With DFT (PBEsol), we obtain for a (110)-oriented surface of MgS₂ (Pa-3) (8.6 Å film) a surface formation energy of 0.82 J m⁻².
With HSE06 hybrid DFT, we obtain for a (110)-oriented surface of Sc₃Ru₂Cu (P4/mmm) (6.8 Å film) (remark: doubtful: it includes the strain energy of another functional's geometry) a surface formation energy of 1.98 J m⁻².